Calculated properties

We ran LAK on r2SCAN geometries on an O atom (bonded to 2 Ga and 1 Zn; 3.54 Å from the defect) at interstitial H (charge -1; as a hydroxyl; nearest metals Zn at 2.5 Å, Zn at 2.6 Å, Ga at 2.7 Å, Zn at 2.7 Å and Ga at 2.7 Å) in amorphous Ga-Zn mixed oxide with a molar Ga-to-Zn ratio of 1:2 (remark: such values missed their lab check; a learned potential made the glass; metals trap two of the electrons, and in HSE06 such forms are almost never as stable as charge +1; includes a lasting rearrangement of the glass) and found that its C_Q(¹⁷O) is 4.62 MHz.

We ran TASK on an O vacancy with added 2 H near the interface of Al2O3 on As-terminated In0.5Ga0.5As(001) (1.0 Å into the amorphous Al2O3 from interface 1, the upper As-terminated (001) face of In0.5Ga0.5As against Al2O3) (remark: one site in one model; a metastable level in HSE06; includes a wider rearrangement of the stack; the same calculation in HSE06 missed its lab check) and found that its Fermi level position above the In₀.₅Ga₀.₅As VBM where the stable charge state changes between -1 and -2 is 0.18 eV.

When a surface O atom (bonded to 4 Hf; 2.9 Å below the adsorbate-free surface's top heavy atom) beside reacted B2H6 (split into BH2 (on Hf and O) and BH4 (on Hf)) on pristine (001) facet of m-HfO₂ (surface coverage 0.95 nm⁻²) is calculated with r2SCAN on r2SCAN+rVV10 geometries (remark: the surface is metastable, as it has a lower form; other products may be lower), the ground-state Bader charge of O is -1.34 e and the final-state Bader charge of O, including the core-hole charge is -0.81 e.

We ran HSE06 on r2SCAN geometries on an O atom (bonded to 1 In and 2 Ga; 3.35 Å from the defect) at an O vacancy (charge +2; the missing O was bonded to 1 In, 1 Ga and 1 Zn; nearest metals In at 2.1 Å, Ga at 2.4 Å, Zn at 2.7 Å, Ga at 3.6 Å and Ga at 3.7 Å) in a-InGaZnO₄ cooled at a rate of 3 × 10¹² K/s (remark: such values missed their lab check; a learned potential made the glass; includes a lasting rearrangement of the glass) and found that its C_Q(¹⁷O) is 4.81 MHz.